Simulation summary

Crystal  Space group  System  Functional  Remark  Result
Si(100)-(2×1), with one NH2 and one H on each dimer, and every NH2 on the same side of the row  -  band of the Si-N stretch of NH bonded to Mo and Si (mixed with the Mo-N stretch of NH bonded to Mo and Si; the lower in wavenumber of 2 such; one mode per cell) at the reacting site after the step N-H* + MoO2Cl2 → N-MoO2Cl* + HCl, 1.2 nm² cell  rev-vdW-DF2  the product may have lower forms  harm. freq. 574 cm^-1
α-cristobalite SiO2(101) slab bearing 4.9 single silanols (≡Si-OH) per square nanometer of surface  -  band of the C-C stretch of CH bonded to two C and Hf (mixed with the bend of CH bonded to two C and Hf; C-C stretch of CH3 bonded to C; the 3rd highest in wavenumber of 3 such; 2 modes per cell) at the reacting site after the step O-H* + Hf(MeCp)2Me(OMe) → O-Hf(MeCp)2Me* + MeOH, cell covering 1.6 square nanometres  DFT (PBEsol)  such values missed their lab check in r2SCAN+rVV10; the product may have lower forms  intensity-weighted centroid of the harmonic frequencies 1254 cm^-1
polar orthorhombic HfO2  Pca21  Ti–H defect pair (Ti(Hf)–H(i)), charge -3, C1 symmetry, local vibrational mode: the highest of 3  RPBE at r²SCAN's lattice  -  harm. freq. 1554 cm^-1
bare Mo(110) surface  -  band of the symmetric Mo-Si stretch of SiH bonded to four Mo (one mode per cell) at the reacting site after the step SiH2* → SiH* + H* (earlier: SiH4 dissociates at its bond to H, then the fragment gives H to the face), cell covering 1.1 square nanometres  DFT (PBEsol)  such values missed their lab check in r2SCAN+rVV10; the product may have lower forms  harm. freq. 394 cm^-1
β-Si3N4(0001) covered with NH2 (6.0 nm⁻²) and NH (6.0 nm⁻²)  -  band of the rock of NH2 bonded to Si (mixed with the bend of CH bonded to two C and Ru; 2 modes per cell) at the reacting site after the step N-H* + RuCp2 → N-Ru(C5H5)* + CpH, cell covering 1.5 square nanometres  HSE06-D3(BJ)  such values missed their lab check in r2SCAN+rVV10; the product may have lower forms  intensity-weighted centroid of the harmonic frequencies 923 cm^-1
2H-MoS2  -  C–C defect pair (C(S)–C(S)), 2H polytype, at the measured lattice, charge -1, D3h symmetry, local vibrational mode: the 3rd highest of 5, shared by the defect's C and C, 2-fold degenerate  HSE06 hybrid DFT  -  harm. freq. 649 cm^-1
hexagonal La2O3  P-3m1  Hf–O defect pair (Hf(La)–O(i)), charge -1, C3 but nearly C3v symmetry, local vibrational mode: the highest of 4, an asymmetric Hf-O-O stretch  r2SCAN meta-GGA  its lab check passed, but had no case like this; the structure may be metastable in r2SCAN  harm. freq. 746 cm^-1; harmonic vibrational frequency with ¹⁸O substituted for ¹⁶O at the defect O atom 719 cm^-1
4H-SiC  P63mc  Ga–Mg defect pair (Ga(Si)–Mg(Si)), 4H polytype, charge -1, Cs symmetry, local vibrational mode: the highest of 3, mostly of atoms other than the defect's Mg, in a phonon gap  PBEsol at r²SCAN's lattice  its lab check passed, but had no case like this; the ground state's spin is unsure  harm. freq. 680 cm^-1
2H-WS2  P63/mmc  Mo–H defect pair (Mo(W)–H(i)), 2H polytype, at the measured lattice, charge -1, Cs symmetry, local vibrational mode: the 3rd highest of 4, a bend or wag of H across its bond to S  r2SCAN meta-GGA  -  harm. freq. 726 cm^-1; harmonic LVM frequency ω after D-for-H substitution at the defect 523 cm^-1; ω_harm (³²S → ³⁴S, one atom 1.45 Å from the defect H) 726 cm^-1
(1-102)-oriented α-Al2O3 with a hydroxylated surface (4.1 terminal and 4.1 bridging OH sites/nm²)  -  gain peak (mostly the antisymmetric C-H stretch of CH3 bonded to Si; the lower in wavenumber of 2 such) in the infrared difference spectrum (after less before, reacting groups only, field normal to the surface, 20 cm-1 line width) of the step O-H* + SiMe3(NMe2) → O-SiMe3* + HNMe2, cell covering 1.2 square nanometres  r²SCAN+rVV10  such values missed their lab check in r2SCAN+rVV10; the product may have lower forms  harm. freq. 3051 cm^-1
2×1 Si0.5Ge0.5(001) with an adlayer of hydrogen everywhere but the reacting site  -  band of the antisymmetric deformation of GeH3 bonded to Si (4 modes per cell) at the reacting site after the step Ge2H6(g) → GeH3* + GeH3* (at the two atoms of one dimer (bare Si and bare Si)), cell covering 2.5 square nanometres  DFT (PBEsol)  the product may have lower forms  intensity-weighted centroid of the harmonic frequencies 842 cm^-1
In1 P1  -  P–P defect pair (P(In)–P(In)), charge 0, C1 symmetry, local vibrational mode: the 14th highest of 15 found about its light atoms, in a phonon gap  r2SCAN meta-GGA  its lab check passed, but had no case like this; further local modes may be missing  harm. freq. 189 cm^-1
O1 Zn1  -  Ga–Na defect pair (Ga(Zn)–Na(Zn)), charge 0, C1 symmetry, local vibrational mode: the highest of 3 found about its light atoms, mostly of atoms other than the defect's Na  HSE06 at r²SCAN's lattice  its lab check passed, but had no case like this; the defect has a further local mode, which wasn't calculated  harm. freq. 681 cm^-1
Ga1 N1  -  F–F defect pair (F(i)–F(i)), charge -1, Cs symmetry, local vibrational mode: the highest of 4 found about its light atoms, in a phonon gap  RPBE at r²SCAN's lattice  its lab check passed, but had no case like this  harm. freq. 474 cm^-1
amorphous InGaZnO4 with 6.9 OH/nm²  -  gain peak (mostly the O-H stretch of hydrogen-bonded OH bonded to two Zn) in the infrared difference spectrum (after less before, reacting groups only, field normal to the surface, 20 cm-1 line width) of the step O-HfCl3* + H2O → O-HfCl2(OH)* + HCl (earlier: HfCl4 binds at O-H and loses Cl as HCl), cell covering 1.2 square nanometres  r²SCAN+rVV10  such values missed their lab check in r2SCAN+rVV10; one small patch, and a learned potential made the glass; other bonds also changed, which the equation doesn't show; the product may have lower forms  harm. freq. 3562 cm^-1
HfZrO4  Pc  La on Zr's site next to N on O's site, polar orthorhombic phase, Hf and Zr in alternate (001) planes, charge 0, at a 3-fold site of O, C1 symmetry, local vibrational mode: the only one, mainly a stretch of O-N  HSE06 at r²SCAN's lattice  its lab check passed, but had no case like this; may lie within the host's longitudinal optical band  harm. freq. 858 cm^-1